Task: estimate the r2SCAN+rVV10 result for the band of the Si-O stretch of OH bonded to Si (mixed with the bend of OH bonded to Si; motion of the slab's own bonds; 5 modes per cell) at the reacting site before the step O-H* + Hf(MeCp)2Me(OMe) → O-Hf(MeCp)Me(OMe)* + MeCpH on SiO₂(101) (α-cristobalite, 4.9 single silanols/nm²) (slab model with a cell area of 1.6 nm²) (remark: such values missed their lab check in r2SCAN+rVV10).
Answer: harmonic wavenumber of the band's lowest mode 891 cm-1 and harmonic wavenumber of the band's highest mode 957 cm-1

Task: estimate the r2SCAN+rVV10 result for the band of the Ru-O stretch of O bonded to Hf and three Ru (3 modes per cell) at the reacting site after the step Hf(NMe2)4 → Hf(NMe2)3* + NMe2* on O/Ru(0001) at θ = 1/4 ML, hcp hollow sites, (2×2) (slab model with a cell area of 1.0 nm²) (remark: such values missed their lab check in r2SCAN+rVV10; the product may have lower forms).
Answer: harmonic wavenumber of the band's lowest mode 463 cm-1 and harmonic wavenumber of the band's highest mode 500 cm-1

Q: What does r2SCAN+rVV10 give for the band of the umbrella of CH3 bonded to Si (3 modes per cell) at the reacting site after the step SiMe3(NMe2) → SiMe3* + NMe2* on Mo(110), with half a layer of O in threefold hollows (2×1) (1.1 nm² cell) (remark: such values missed their lab check in r2SCAN+rVV10; the product may have lower forms)?
A: The harmonic wavenumber of the band's lowest mode is 1260 cm-1 and the harmonic wavenumber of the band's highest mode is 1271 cm-1.

Q: What does r2SCAN+rVV10 give for the band of the bend of CH bonded to two C (the 5th highest in wavenumber of 9 such; 2 modes per cell) at the reacting site after the step Si-H* + SiPh(OMe)3 → Si-SiPh(OMe)2* + MeOH on H/Si(100)-(2×1) at 1 ML coverage (one H on each dimerized Si) (slab model with a cell area of 1.2 nm²) (remark: the product may have lower forms)?
A: The harmonic wavenumber of the band's lowest mode is 993 cm-1 and the harmonic wavenumber of the band's highest mode is 1009 cm-1.

Q: What does r2SCAN+rVV10 give for the band of the Al-O stretch of OH bonded to two Al (mixed with the bend of OH bonded to two Al; 3 modes per cell) at the reacting site after the step O-H* + MoCl5 → O-MoCl4* + HCl on hydroxylated α-Al2O3(0001), with 15.3 bridging OH per nm² (1.4 nm² cell) (remark: such values missed their lab check in r2SCAN+rVV10; the product may have lower forms; less sure, as it couples to atoms that were held)?
A: The harmonic wavenumber of the band's lowest mode is 711 cm-1 and the harmonic wavenumber of the band's highest mode is 716 cm-1.

Q: What does r2SCAN+rVV10 give for the band of the Si-N stretch of NH2 bonded to Si (mixed with the motion of the slab's own bonds; 4 modes per cell) at the reacting site before the step Ru(chd)(CO)3 → Ru(chd)(CO)2* + CO (chd = 1,3-cyclohexadiene) on β-Si₃N₄(0001) covered with NH₂ (6.0 nm⁻²) and NH (6.0 nm⁻²) (slab model with a cell area of 1.5 nm²) (remark: such values missed their lab check in r2SCAN+rVV10)?
A: The harmonic wavenumber of the band's lowest mode is 825 cm-1, the harmonic wavenumber of the band's highest mode is 846 cm-1, the harmonic wavenumber (as seen by a field normal to the surface) is 846 cm-1 and the harmonic wavenumber (as seen by a field parallel to the surface) is 831 cm-1.

Task: estimate the r2SCAN+rVV10 result for the band of the Si-O stretch of OH bonded to Si (3 modes per cell) at the reacting site before the step O-H* + SiMe3(NMe2) → O-SiMe3* + HNMe2 on 4H-SiC(0001), with one OH on each top Si atom (1.0 nm² cell) (remark: an idealized termination).
Answer: harmonic wavenumber of the band's lowest mode 848 cm-1, harmonic wavenumber of the band's highest mode 881 cm-1, harmonic wavenumber (as seen by a field normal to the surface) 880 cm-1 and harmonic wavenumber (as seen by a field parallel to the surface) 872 cm-1

Task: estimate the r2SCAN+rVV10 result for the band of the rock of CH3 bonded to Si (the highest in wavenumber of 3 such; 3 modes per cell) at the reacting site after the step SiMe3(NMe2) → SiMe3* + NMe2* on bare Ge(100), with buckled dimers (p(2×2)) (1.3 nm² cell) (remark: the product may have lower forms).
Answer: harmonic wavenumber of the band's lowest mode 844 cm-1 and harmonic wavenumber of the band's highest mode 863 cm-1

Q: What does r2SCAN+rVV10 give for the band of the antisymmetric Mo-F stretch of F bonded to Mo and W (mixed with the W-F stretch of F bonded to Mo and W; 2 modes per cell) at the reacting site after the step MoF6 → MoF5* + F* on bare W(110) (1.1 nm² cell) (remark: such values missed their lab check in r2SCAN+rVV10; the product may have lower forms)?
A: The harmonic wavenumber of the band's lowest mode is 477 cm-1 and the harmonic wavenumber of the band's highest mode is 504 cm-1.

Q: What does r2SCAN+rVV10 give for the band of the torsion of CH3 bonded to N (3 modes per cell) at the reacting site after the step Hf(NMe2)4 → Hf(NMe2)3* + NMe2* on clean Al(111) surface (slab model with a cell area of 1.1 nm²) (remark: such values missed their lab check in r2SCAN+rVV10; the product may have lower forms)?
A: The harmonic wavenumber of the band's lowest mode is 305 cm-1 and the harmonic wavenumber of the band's highest mode is 348 cm-1.

Task: estimate the r2SCAN+rVV10 result for the band of the antisymmetric C-H stretch of CH3 bonded to Si (6 modes per cell) at the reacting site after the step O-H* + SiMe3(NMe2) → O-SiMe3* + HNMe2 on Si₀.₅Ge₀.₅(100), dimers OH-terminated on Si and H-terminated on Ge, alternating sides along the row (slab model with a cell area of 1.2 nm²) (remark: one random arrangement of the alloy; the product may have lower forms).
Answer: harmonic wavenumber of the band's lowest mode 3075 cm-1, harmonic wavenumber of the band's highest mode 3105 cm-1, harmonic wavenumber (as seen by a field normal to the surface) 3080 cm-1 and harmonic wavenumber (as seen by a field parallel to the surface) 3097 cm-1

Q: What does r2SCAN+rVV10 give for the band of the Ga-N stretch of NH2 bonded to Ga (2 modes per cell) at the reacting site before the step N-H* + SiMe3(NMe2) → N-SiMe3* + HNMe2 on (101̄0) face of GaN whose topmost Ga atoms each carry one NH₂ and whose topmost N atoms each carry one H (slab model with a cell area of 1.0 nm²)?
A: The harmonic wavenumber of the band's lowest mode is 588 cm-1 and the harmonic wavenumber of the band's highest mode is 598 cm-1.

Q: What does r2SCAN+rVV10 give for the band of the rock of CH3 bonded to Si (mixed with the antisymmetric Si-C stretch of CH3 bonded to Si; the lower in wavenumber of 2 such; 2 modes per cell) at the reacting site after the step O-H* + SiMe3(NMe2) → O-SiMe3* + HNMe2 on (101̄0) face of AlN whose topmost Al atoms each carry one OH and whose topmost N atoms each carry one H (slab model with a cell area of 0.9 nm²) (remark: the product may have lower forms)?
A: The harmonic wavenumber of the band's lowest mode is 743 cm-1 and the harmonic wavenumber of the band's highest mode is 758 cm-1.

Q: What does r2SCAN+rVV10 give for the band of the W-F stretch of F bonded to W (mixed with the bend of OH bonded to two Zn; the lower in wavenumber of 2 such; 2 modes per cell) at the reacting site after the step O-H* + WF6 → O-WF5* + HF on a-InGaZnO₄ (6.9 OH/nm²) (slab model with a cell area of 1.2 nm²) (remark: such values missed their lab check in r2SCAN+rVV10; one small patch, and a learned potential made the glass; the product may have lower forms)?
A: The harmonic wavenumber of the band's lowest mode is 609 cm-1 and the harmonic wavenumber of the band's highest mode is 636 cm-1.

Task: estimate the r2SCAN+rVV10 result for the band of the bend of NH bonded to three Ti (mixed with the symmetric Ti-N stretch of NH bonded to three Ti; Ti-N stretch of NH bonded to three Ti; the 2nd highest in wavenumber of 3 such; 10 modes per cell) on TiN(111) with a full layer of NH in place of the next N layer (slab model with a cell area of 0.9 nm²) (remark: such values missed their lab check in r2SCAN+rVV10; an idealized termination; less sure, as it couples to atoms that were held).
Answer: harmonic wavenumber of the band's lowest mode 620 cm-1 and harmonic wavenumber of the band's highest mode 647 cm-1